With vdW-DF-C09, we obtain for ScGaAlN3 (No. 107) ([001] axis strained uniaxially by +1.6%) a calculated band-gap energy of 0.78 eV.